With rVV10, we obtain for HfVSe3Te [Cm] a DOS within ~0.2 eV of E$_{F}$ of 0.541 states/eV per atom, a spin polarization near E$_{F}$ of 71.17 % and a maximum site-projected spin moment of 1.379 μB. Calculations on Ta$_{7}$NbN$_{6}$ [C2/m] with PBEsol yield a bulk elastic modulus of 330 GPa. Calculations on Hf$_{2}$ZrRhAu$_{2}$Al$_{3}$ [Amm2] with MACE-MPA-0 (machine-learned potential) yield a bulk elastic modulus of 141 GPa. With PBEsol, we obtain for the (1 0 0) surface plane of ScHfCu [P4/nmm] (film 4.7 angstroms in thickness) a computed energy gap of 0.00 eV. With PBEsol, we obtain for a neutral In monovacancy in Ti$_{9}$ZnIn$_{2}$ [P4/mmm] (24-site supercell, all Δμ = 0 relative to the elemental phases) a formation enthalpy of 3.58 eV. With r2SCAN+D3(BJ), we obtain for the (0 0 1) surface plane of KNaZnSe$_{2}$ [C2/c] (film 8.1 angstroms in thickness) a surface energy σ of 0.39 J/m². With r2SCAN+D4, we obtain for Sb$_{4}$AsPTeS$_{3}$ [Cm] (remark: doubtful: it includes the strain energy of another functional's geometry) a ΔH$_{f}$ of -0.18 eV atom⁻¹. Calculations on VTe4 [Cccm] with r²SCAN yield a cell parameter a of 9.179 Å, a unit cell dimension b of 9.179 Å and a c of 6.861 Å. Calculations on the (0 0 1) surface plane of ScSeS [C2/m] (film 10.1 angstroms in thickness) with WC yield a valence band maximum below the vacuum level of 5.12 eV. With PBEsol, we obtain for NbIr$_{4}$Al$_{5}$ [P4/mmm] (remark: without LO-TO splitting) a top zone-centre optical mode of 445 1/cm. Calculations on a neutral O interstitial in ZrTa3C4 [R-3m] (32-atom cell, from the pure elements) with MACE-MPA-0 (machine-learned potential) yield a formation enthalpy of 1.50 eV. Calculations on Cu$_{3}$AgGa$_{2}$Al$_{2}$Te$_{8}$ [C2] with PBEsol yield a ΔH$_{f}$ of -0.26 eV atom⁻¹.